| crystal | space group | theory | ΔH_f [eV atom⁻¹] |
|---|---|---|---|
| FeInO4 | P21/c | DFT-r2SCAN | -1.36 |
| SrAl2ZrO6 | R32 | r²SCAN+rVV10 | -3.37 |